First-principles data

compound	space group	method	remark	highest phonon wavenumber at q = 0 (without LO–TO splitting) [cm⁻¹]
orthorhombic NiPdSi$_2$	Pmn2$_1$	PET-OMat-S (machine-learned potential)	without LO-TO splitting	415